Task: estimate the HSE06 on r²SCAN geometries result for a Zn atom (bonded to 4 O; 3.41 Å from the defect) at an O vacancy holding one H (charge -1; as H on metal; the missing O was bonded to 1 In and 2 Zn; nearest metals Zn at 1.9 Å, Zn at 2.0 Å, In at 2.4 Å, In at 2.7 Å and Zn at 2.8 Å) in amorphous InGaZnO_x (In/Ga/Zn molar ratio 5/1/6) (remark: such values missed their lab check; a learned potential made the glass; metals trap two of the electrons, and in HSE06 such forms are almost never as stable as charge +1).
Answer: ⁶⁷Zn quadrupolar coupling constant C_Q 21.3 MHz

Q: What does LAK on r²SCAN geometries give for a Zn atom (bonded to 4 O; 2.95 Å from the defect) at interstitial H (charge -1; as a hydroxyl; nearest metals In at 2.3 Å, Zn at 2.5 Å, In at 2.5 Å, In at 2.7 Å and Zn at 3.0 Å) in amorphous InGaZnO_x (In/Ga/Zn molar ratio 5/1/3) (remark: such values missed their lab check; a learned potential made the glass; metals trap two of the electrons, and in HSE06 such forms are almost never as stable as charge +1; includes a lasting rearrangement of the glass)?
A: The ⁶⁷Zn quadrupolar coupling constant C_Q is -18.0 MHz.

Q: What does r²SCAN give for a Zn atom (bonded to 4 O; 2.97 Å from the defect) at interstitial H (charge +1; as a hydroxyl; nearest metals Zn at 2.5 Å, Zn at 2.6 Å, Zn at 2.6 Å, Zn at 2.7 Å and Zn at 2.9 Å) in indium zinc oxide (amorphous, 1 In per 2 Zn) (remark: such values missed their lab check; a learned potential made the glass)?
A: The ⁶⁷Zn quadrupolar coupling constant C_Q is 16.7 MHz and the quadrupole asymmetry parameter η is 0.26.

Q: What does r²SCAN give for a Zn atom (bonded to 4 O; 3.61 Å from the defect) at an O vacancy holding one H (charge +1; as H on metal; the missing O was bonded to 1 In and 3 Zn; nearest metals Zn at 2.0 Å, Zn at 2.2 Å, In at 2.6 Å, Zn at 2.7 Å and Zn at 3.2 Å) in indium zinc oxide (amorphous, 1 In per 5 Zn) (remark: such values missed their lab check; a learned potential made the glass)?
A: The ⁶⁷Zn quadrupolar coupling constant C_Q is -12.2 MHz and the quadrupole asymmetry parameter η is 0.11.

Task: estimate the LAK on r²SCAN geometries result for a Zn atom (bonded to 5 O; 3.40 Å from the defect) at an O vacancy (charge 0; the missing O was bonded to 1 In and 2 Zn; nearest metals Zn at 1.2 Å, In at 1.8 Å, Zn at 2.5 Å, Zn at 3.3 Å and Zn at 3.3 Å) in amorphous InGaZnO_x (In/Ga/Zn molar ratio 2/1/3) (remark: such values missed their lab check; a learned potential made the glass).
Answer: ⁶⁷Zn quadrupolar coupling constant C_Q -6.4 MHz

Q: What does r²SCAN give for a Zn atom (bonded to 4 O; 3.32 Å from the defect) at an O vacancy with one H 3.9 Å away (charge -1; as H on metal; the missing O was bonded to 4 Zn; the metals nearest to the vacant site are Zn at 1.6 Å, Zn at 1.8 Å, Zn at 1.9 Å, Zn at 2.1 Å and Zn at 2.9 Å) in gallium zinc oxide (amorphous, 1 Ga per 2 Zn) (remark: such values missed their lab check; a learned potential made the glass; it may ionize in a larger cell; metals trap two of the electrons, and in HSE06 such forms are almost never as stable as charge +1; the sign means little, as η is near 1)?
A: The ⁶⁷Zn quadrupolar coupling constant C_Q is 30.9 MHz and the quadrupole asymmetry parameter η is 0.90.

Q: What does r²SCAN give for a Zn atom (bonded to 5 O at 1.85 to 2.32 Å) in amorphous Ga-Zn oxide (Ga:Zn = 1:5) (defect-free, quenched sample 3) (remark: such values missed their lab check; a learned potential made the glass)?
A: The ⁶⁷Zn quadrupolar coupling constant C_Q is -32.5 MHz and the quadrupole asymmetry parameter η is 0.37.

Task: estimate the HSE06 on r²SCAN geometries result for a Zn atom (neighbours O at 1.87, 1.87 and 1.99 Å; nearest metal Zn at 2.86 Å; 2.24 Å from the defect) at an O vacancy (charge +2; the missing O was bonded to 1 In, 2 Ga and 1 Zn; nearest metals In at 1.9 Å, Ga at 2.2 Å, Zn at 2.2 Å, Ga at 2.3 Å and Zn at 2.9 Å) in amorphous InGaZnO_x (In/Ga/Zn molar ratio 2/1/1) (remark: such values missed their lab check; a learned potential made the glass).
Answer: ⁶⁷Zn quadrupolar coupling constant C_Q 48.3 MHz and quadrupole asymmetry parameter η 0.77

Task: estimate the HSE06 on r²SCAN geometries result for a Zn atom (neighbours O at 1.91, 2.01, 2.07 and 2.08 Å; nearest metal Ga at 3.08 Å; 2.51 Å from the defect) at interstitial H (charge +1; as a hydroxyl; nearest metals Zn at 2.5 Å, Zn at 2.5 Å, In at 2.6 Å, In at 2.7 Å and In at 2.8 Å) in amorphous InGaZnO_x (In/Ga/Zn molar ratio 1/3/2) (remark: such values missed their lab check; a learned potential made the glass).
Answer: ⁶⁷Zn quadrupolar coupling constant C_Q -17.9 MHz and quadrupole asymmetry parameter η 0.72

Q: What does r²SCAN give for a Zn atom (bonded to 4 O; 3.53 Å from the defect) (the higher in coupling of 2 such) at an O vacancy holding one H (charge -1; as H on metal; the missing O was bonded to 2 Ga and 1 Zn; nearest metals Ga at 1.7 Å, Ga at 2.0 Å, Zn at 2.2 Å, Ga at 3.6 Å and Ga at 3.6 Å) in gallium zinc oxide (amorphous, 1 Ga per 1 Zn) (remark: such values missed their lab check; a learned potential made the glass; metals trap two of the electrons; the sign means little, as η is near 1)?
A: The ⁶⁷Zn quadrupolar coupling constant C_Q is 17.5 MHz and the quadrupole asymmetry parameter η is 0.98.

Q: What does LAK on r²SCAN geometries give for a Zn atom (bonded to 5 O; 3.50 Å from the defect) at interstitial H (charge -1; as H on metal; nearest metals Ga at 1.7 Å, Zn at 1.7 Å, Ga at 2.4 Å, In at 2.9 Å and In at 2.9 Å) in amorphous InGaZnO_x (In/Ga/Zn molar ratio 3/2/1) (remark: such values missed their lab check; a learned potential made the glass; usually not the lowest form at this charge)?
A: The ⁶⁷Zn quadrupolar coupling constant C_Q is 4.7 MHz.

Task: estimate the LAK on r²SCAN geometries result for a Zn atom (bonded to 4 O and 1 H; to 4 O without the defect; 2.00 Å from the defect) at an O vacancy with one H 2.2 Å away (charge -1; as H on metal; the missing O was bonded to 1 Ga and 2 Zn; the metals nearest to the vacant site are Zn at 1.6 Å, Ga at 1.7 Å, Zn at 1.7 Å, Zn at 2.7 Å and Zn at 3.3 Å) in InGaZnO4 in the amorphous state (remark: such values missed their lab check; a learned potential made the glass; it may ionize in a larger cell; metals trap two of the electrons, and in HSE06 such forms are almost never as stable as charge +1).
Answer: ⁶⁷Zn quadrupolar coupling constant C_Q -24.8 MHz

Q: What does r²SCAN give for a Zn atom (bonded to 4 O; 2.47 Å from the defect) at interstitial H (charge +1; as a hydroxyl; nearest metals Zn at 2.5 Å, Zn at 2.5 Å, Zn at 2.6 Å, Ga at 3.1 Å and In at 3.6 Å) in amorphous InGaZnO_x (In/Ga/Zn molar ratio 1/3/6) (remark: such values missed their lab check; a learned potential made the glass; includes a lasting rearrangement of the glass; the sign means little, as η is near 1)?
A: The ⁶⁷Zn quadrupolar coupling constant C_Q is -25.2 MHz and the quadrupole asymmetry parameter η is 0.97.

Q: What does r²SCAN give for a Zn atom (bonded to 3 O and 1 H; to 4 O without the defect; 2.21 Å from the defect) at interstitial H (charge -1; as H on metal; nearest metals Ga at 1.6 Å, Zn at 2.2 Å, Zn at 2.6 Å, Ga at 3.1 Å and Ga at 3.2 Å) in amorphous InGaZnO_x (In/Ga/Zn molar ratio 1/2/1) (remark: such values missed their lab check; a learned potential made the glass; usually not the lowest form at this charge; includes a lasting rearrangement of the glass)?
A: The ⁶⁷Zn quadrupolar coupling constant C_Q is 37.7 MHz and the quadrupole asymmetry parameter η is 0.88.

Q: What does HSE06 on r²SCAN geometries give for a Zn atom (bonded to 5 O at 2.03 to 2.25 Å) (the higher in coupling of 2 such) in indium zinc oxide (amorphous, 2 In per 1 Zn) (defect-free, melt-quenched sample 5) (remark: such values missed their lab check; a learned potential made the glass)?
A: The ⁶⁷Zn quadrupolar coupling constant C_Q is 20.4 MHz.

Task: estimate the r²SCAN result for a Zn atom (bonded to 4 O and 1 H; to 4 O without the defect; 1.73 Å from the defect) at two interstitial H from a split H2 (charge 0; as one H on metal and a hydroxyl; the metals nearest to either H are Zn at 1.6 Å, Zn at 1.7 Å, Zn at 2.5 Å, Zn at 2.5 Å and In at 2.7 Å) in amorphous In-Zn oxide (In:Zn = 1:3) (remark: such values missed their lab check; a learned potential made the glass; includes a lasting rearrangement of the glass).
Answer: ⁶⁷Zn quadrupolar coupling constant C_Q -20.2 MHz and quadrupole asymmetry parameter η 0.87